First-principles data

At the GGA-PBEsol level, As<sub>2</sub>Ga<sub>2</sub>InSb [Cm] (remark: without LO-TO splitting) shows a highest optical phonon frequency at Γ of 255 cm-1.